First-principles data

We ran HSE06 on r2SCAN geometries on a Zn atom (neighbours O at 1.98, 2.00 and 2.00 Å; H at 1.66 Å; nearest metal Zn at 2.66 Å; 1.66 Å from the defect) at an O vacancy holding two H (charge +2; as one H on metal and a hydroxyl; the missing O was bonded to 1 Ga and 3 Zn; nearest metals Zn at 1.8 Å, Zn at 1.9 Å, Zn at 2.7 Å, Ga at 3.1 Å and In at 3.4 Å) in amorphous-phase InGaZnO4 (remark: such values missed their lab check; a learned potential made the glass) and found that its electric quadrupole interaction constant C_Q(⁶⁷Zn) is -13.6 MHz and its asymmetry parameter of the nuclear quadrupole interaction is 0.45.